DFT results

formula; space group; functional; energy of formation [eV/atom]
In2ZrF6; C2/m; r2SCAN+rVV10; -3.05